{"compound": "La3TiAl2O9", "space_group": "P4/mmm", "method": "PBEsol", "DOS within ~0.4 eV of EF [states/eV per atom]": 0.192, "spin polarization near EF [%]": 24.01}